Relaxed structures from a DFT study of these cases:
- Ta in place of one Al atom in the top plane of the Al-terminated NiAl(100) surface
- Ta in place of one Al atom 2.9 Å below the Al-terminated NiAl(100) surface
- Ta in place of one Al atom 5.7 Å below the Al-terminated NiAl(100) surface

They can include metastable forms, forms that only their symmetry keeps from distorting, and reference structures, such as a clean host or a free molecule. Many lattices were held, and may come from another functional. Learned potentials proposed many of the starting structures, and made any amorphous part.

A slab (39 Al, 32 Ni and 1 Ta atoms), relaxed in rev-vdW-DF2 with the first 24 atoms held:
72
Lattice="8.1419 0 0 0 8.1419 0 0 0 25" pbc="T T F"
Al 2.035 0 5.5
Al 6.106 0 5.5
Al 0 2.035 5.5
Al 4.071 2.035 5.5
Al 2.035 4.071 5.5
Al 6.106 4.071 5.5
Al 0 6.106 5.5
Al 4.071 6.106 5.5
Ni 0 0 6.939
Ni 4.071 0 6.939
Ni 2.035 2.035 6.939
Ni 6.106 2.035 6.939
Ni 0 4.071 6.939
Ni 4.071 4.071 6.939
Ni 2.035 6.106 6.939
Ni 6.106 6.106 6.939
Al 2.035 0 8.379
Al 6.106 0 8.379
Al 0 2.035 8.379
Al 4.071 2.035 8.379
Al 2.035 4.071 8.379
Al 6.106 4.071 8.379
Al 0 6.106 8.379
Al 4.071 6.106 8.379
Ni 0 0.001 9.84
Ni 4.071 0.002 9.835
Ni 2.037 2.035 9.835
Ni 6.104 2.035 9.835
Ni 0 4.07 9.84
Ni 4.071 4.069 9.835
Ni 2.036 6.106 9.84
Ni 6.106 6.106 9.841
Al 0 2.035 11.257
Al 4.071 2.035 11.261
Al 2.035 4.072 11.26
Al 6.107 4.072 11.261
Al 0 6.106 11.265
Al 4.071 6.106 11.257
Al 2.035 8.141 11.26
Al 6.107 8.141 11.261
Ni 0.001 0.011 12.687
Ni 4.071 0.006 12.683
Ni 2.042 2.035 12.682
Ni 6.101 2.035 12.683
Ni 0.001 4.06 12.687
Ni 4.071 4.065 12.682
Ni 2.047 6.106 12.687
Ni 6.097 6.106 12.688
Al 2.047 0.011 14.146
Al 6.096 0.011 14.146
Al 0 2.035 14.127
Al 4.071 2.036 14.139
Al 2.047 4.06 14.146
Al 6.096 4.059 14.146
Al 0.004 6.106 14.105
Al 4.072 6.107 14.127
Ni 0.001 4.12 15.562
Ni 1.989 6.106 15.565
Ni 6.161 6.106 15.557
Ni 0.001 8.09 15.561
Ni 4.071 0.001 15.654
Ni 2.035 2.036 15.653
Ni 6.106 2.036 15.655
Ni 4.071 4.072 15.652
Al 0.001 2.034 16.953
Al 4.07 2.037 16.966
Al 4.079 6.107 16.952
Al 2.004 4.105 17.069
Al 6.139 4.104 17.069
Al 2.004 8.108 17.069
Al 6.139 8.109 17.069
Ta 8.139 6.108 17.235

A slab (39 Al, 32 Ni and 1 Ta atoms), relaxed in rev-vdW-DF2 with the first 24 atoms held:
72
Lattice="8.1419 0 0 0 8.1419 0 0 0 25" pbc="T T F"
Al 2.035 0 5.5
Al 6.106 0 5.5
Al 0 2.035 5.5
Al 4.071 2.035 5.5
Al 2.035 4.071 5.5
Al 6.106 4.071 5.5
Al 0 6.106 5.5
Al 4.071 6.106 5.5
Ni 0 0 6.939
Ni 4.071 0 6.939
Ni 2.035 2.035 6.939
Ni 6.106 2.035 6.939
Ni 0 4.071 6.939
Ni 4.071 4.071 6.939
Ni 2.035 6.106 6.939
Ni 6.106 6.106 6.939
Al 2.035 0 8.379
Al 6.106 0 8.379
Al 0 2.035 8.379
Al 4.071 2.035 8.379
Al 2.035 4.071 8.379
Al 6.106 4.071 8.379
Al 0 6.106 8.379
Al 4.071 6.106 8.379
Ni 2.041 2.036 9.833
Ni 6.101 2.035 9.833
Ni 0 4.077 9.833
Ni 4.071 4.076 9.84
Ni 2.04 6.107 9.84
Ni 6.102 6.106 9.84
Ni 0 8.136 9.833
Ni 4.071 8.137 9.84
Al 0 2.035 11.245
Al 2.033 0.002 11.263
Al 6.108 0.002 11.264
Al 4.071 2.036 11.253
Al 2.034 4.069 11.263
Al 6.109 4.069 11.264
Al 0 6.107 11.253
Al 4.071 6.106 11.274
Ni 2.052 2.036 12.695
Ni 6.09 2.035 12.696
Ni 0.001 4.087 12.695
Ni 4.071 4.074 12.689
Ni 2.039 6.107 12.689
Ni 6.104 6.106 12.689
Ni 0 8.126 12.695
Ni 4.071 8.139 12.689
Ta 0 2.035 14.179
Al 4.07 2.035 14.166
Al 2.058 4.093 14.166
Al 6.086 4.093 14.166
Al 0.001 6.106 14.167
Al 4.072 6.106 14.156
Al 2.057 8.121 14.166
Al 6.085 8.119 14.166
Ni 2.046 2.037 15.69
Ni 6.093 2.034 15.683
Ni 0.002 4.082 15.688
Ni 4.074 4.083 15.672
Ni 2.049 6.108 15.671
Ni 6.097 6.104 15.673
Ni 4.07 8.13 15.672
Ni 8.141 8.129 15.685
Al 4.071 2.035 17.034
Al 0.002 6.106 17.035
Al 2.03 0.004 17.057
Al 6.11 0.002 17.055
Al 8.14 2.034 17.12
Al 2.035 4.07 17.055
Al 6.113 4.064 17.058
Al 4.072 6.107 17.051

A slab (39 Al, 32 Ni and 1 Ta atoms), relaxed in rev-vdW-DF2 with the first 24 atoms held:
72
Lattice="8.1419 0 0 0 8.1419 0 0 0 25" pbc="T T F"
Al 2.035 0 5.5
Al 6.106 0 5.5
Al 0 2.035 5.5
Al 4.071 2.035 5.5
Al 2.035 4.071 5.5
Al 6.106 4.071 5.5
Al 0 6.106 5.5
Al 4.071 6.106 5.5
Ni 0 0 6.939
Ni 4.071 0 6.939
Ni 2.035 2.035 6.939
Ni 6.106 2.035 6.939
Ni 0 4.071 6.939
Ni 4.071 4.071 6.939
Ni 2.035 6.106 6.939
Ni 6.106 6.106 6.939
Al 2.035 0 8.379
Al 6.106 0 8.379
Al 0 2.035 8.379
Al 4.071 2.035 8.379
Al 2.035 4.071 8.379
Al 6.106 4.071 8.379
Al 0 6.106 8.379
Al 4.071 6.106 8.379
Ni 0.031 0 9.849
Ni 4.04 0 9.849
Ni 2.035 2.045 9.844
Ni 6.106 2.066 9.85
Ni 0.009 4.071 9.844
Ni 4.061 4.071 9.844
Ni 2.035 6.096 9.844
Ni 6.106 6.075 9.85
Al 2.035 -0.001 11.291
Ta 6.106 -0.001 11.293
Al 0.02 2.054 11.291
Al 4.051 2.054 11.291
Al 2.035 4.07 11.29
Al 6.106 4.07 11.292
Al 0.019 6.086 11.291
Al 4.051 6.087 11.291
Ni 2.035 2.041 12.737
Ni 6.106 2.065 12.736
Ni 0.007 4.07 12.737
Ni 4.063 4.07 12.737
Ni 2.035 6.098 12.737
Ni 6.106 6.074 12.736
Ni 0.031 8.141 12.736
Ni 4.039 8.141 12.736
Al 0 2.034 14.192
Al 4.07 2.034 14.192
Al 2.035 4.069 14.187
Al 6.105 4.069 14.212
Al 0 6.104 14.192
Al 4.069 6.104 14.192
Al 2.034 8.14 14.212
Al 6.106 8.14 14.211
Ni 2.034 2.036 15.688
Ni 6.105 2.04 15.695
Ni 0.002 4.068 15.688
Ni 4.068 4.069 15.688
Ni 2.035 6.102 15.688
Ni 6.106 6.097 15.693
Ni 0.006 8.139 15.696
Ni 4.063 8.14 15.694
Al 0 2.034 17.048
Al 4.068 2.034 17.048
Al 0 6.102 17.048
Al 4.069 6.102 17.048
Al 6.105 8.139 17.047
Al 2.034 4.068 17.051
Al 6.106 4.069 17.063
Al 2.035 8.14 17.063
